DFT results

Crystal  Symmetry  Functional  Result
tetragonal NaMgP  P4/nmm  DFT-r2SCAN  electron effective mass for density of states calculations 0.64 m_e; electron effective density of states (Nc) at 300 K 1.3e+19 per cm³; spacing of the two lowest CBs 0.00 eV; mh 0.81 m_e; mdh* 3.4 m_e; effective density of states in the valence band at 300 K 1.6e+20 per cm³
Cs3AgO2  Pnnm  r²SCAN+rVV10  electron effective mass for density of states calculations 1.7 m_e; electron effective density of states (Nc) at 300 K 5.7e+19 per cm³; spacing of the two lowest CBs 0.00 eV; mh 2.6 m_e; mdh* 3.6 m_e; effective density of states in the valence band at 300 K 1.7e+20 per cm³
orthorhombic K2CrO4  Pnma  DFT-r2SCAN  electron effective mass for density of states calculations 8.0 m_e; electron effective density of states (Nc) at 300 K 5.7e+20 per cm³; spacing of the two lowest CBs 0.00 eV; mh 6.0 m_e; mdh* 6.4 m_e; effective density of states in the valence band at 300 K 4.1e+20 per cm³
tetragonal CaAgCl4  I41md  r²SCAN+rVV10  electron effective mass for density of states calculations 9.1 m_e; electron effective density of states (Nc) at 300 K 6.9e+20 per cm³; energy separation to the next conduction band of the same spin 0.00 eV; absolute energy difference between the majority- and minority-spin conduction band edges 4.08 eV; mh 2.7 m_e; mdh* 5.0 m_e
tetragonal Cs2Mg2InCl7  I4/mmm  r²SCAN+rVV10  electron effective mass for density of states calculations 0.88 m_e; electron effective density of states (Nc) at 300 K 2.1e+19 per cm³; spacing of the two lowest CBs 0.23 eV; mh 1.9 m_e; mdh* 4.0 m_e; effective density of states in the valence band at 300 K 2e+20 per cm³
C21H16O2S  P1  r²SCAN+rVV10  electron effective mass for density of states calculations 8.6 m_e; electron effective density of states (Nc) at 300 K 6.3e+20 per cm³; spacing of the two lowest CBs 0.00 eV; mh 32 m_e; mdh* 11 m_e; effective density of states in the valence band at 300 K 8.7e+20 per cm³
tetragonal Rb5AuO2Se  P4/mmm  r²SCAN+rVV10  electron effective mass for density of states calculations 1.6 m_e; electron effective density of states (Nc) at 300 K 5.1e+19 per cm³; spacing of the two lowest CBs 2.06 eV; mh 2.8 m_e; mdh* 7.0 m_e; effective density of states in the valence band at 300 K 4.6e+20 per cm³
monoclinic UI2Br2  C2/c  r²SCAN+rVV10  electron effective mass for density of states calculations 3.3 m_e; electron effective density of states (Nc) at 300 K 1.5e+20 per cm³; energy separation to the next conduction band of the same spin 0.08 eV; absolute energy difference between the majority- and minority-spin conduction band edges 1.02 eV; mh 11 m_e; mdh* 6.2 m_e
CeInCl4  C2/c  r²SCAN+U  electron effective mass for density of states calculations 31 m_e; electron effective density of states (Nc) at 300 K 4.3e+21 per cm³; energy separation to the next conduction band of the same spin 0.00 eV; mdh* 34 m_e; effective density of states in the valence band at 300 K 4.9e+21 per cm³; spacing between the uppermost valence band and the next one of like spin 0.39 eV
tetragonal AgBePO4  I-4  DFT-r2SCAN  electron effective mass for density of states calculations 0.53 m_e; electron effective density of states (Nc) at 300 K 9.7e+18 per cm³; spacing of the two lowest CBs 4.37 eV; mh 6.3 m_e; mdh* 17 m_e; effective density of states in the valence band at 300 K 1.8e+21 per cm³
triclinic C6H12N5NaO5  P-1  r²SCAN+rVV10  electron effective mass for density of states calculations 8.7 m_e; electron effective density of states (Nc) at 300 K 6.4e+20 per cm³; spacing of the two lowest CBs 0.00 eV; mh 12 m_e; mdh* 12 m_e; effective density of states in the valence band at 300 K 1.1e+21 per cm³
inverse spinel Co2TiO4  Imma  r²SCAN+U  electron effective mass for density of states calculations 0.91 m_e; electron effective density of states (Nc) at 300 K 2.2e+19 per cm³; energy separation to the next conduction band of the same spin 0.42 eV; absolute energy difference between the majority- and minority-spin conduction band edges 0.14 eV; mh 1.1 m_e; mdh* 0.69 m_e
orthorhombic NaCaAlSi2O7  Cmm2  DFT-r2SCAN  electron effective mass for density of states calculations 0.48 m_e; electron effective density of states (Nc) at 300 K 8.3e+18 per cm³; spacing of the two lowest CBs 1.77 eV; mh 6.2 m_e; mdh* 9.1 m_e; effective density of states in the valence band at 300 K 6.9e+20 per cm³
orthorhombic PbErCuS3  Cmcm  DFT-r2SCAN  electron effective mass for density of states calculations 2.0 m_e; electron effective density of states (Nc) at 300 K 7.2e+19 per cm³; spacing of the two lowest CBs 0.28 eV; mh 1.8 m_e; mdh* 3.5 m_e; effective density of states in the valence band at 300 K 1.6e+20 per cm³
monoclinic K5US5  C2/m  r²SCAN+rVV10  electron effective mass for density of states calculations 11 m_e; electron effective density of states (Nc) at 300 K 8.9e+20 per cm³; energy separation to the next conduction band of the same spin 0.10 eV; mdh* 24 m_e; effective density of states in the valence band at 300 K 2.9e+21 per cm³; spacing between the uppermost valence band and the next one of like spin 0.35 eV
Tl2CeAcSe4  P2/m  r²SCAN+rVV10  electron effective mass for density of states calculations 8.4 m_e; electron effective density of states (Nc) at 300 K 6.2e+20 per cm³; energy separation to the next conduction band of the same spin 0.00 eV; absolute energy difference between the majority- and minority-spin conduction band edges 0.46 eV; mdh* 17 m_e; effective density of states in the valence band at 300 K 1.7e+21 per cm³